DFT results

SnGeSi2O8 (Pmmm, orthorhombic), applied [100]–[001] shear of +1.5%; r²SCAN; calculated band gap Eg: 2.5 eV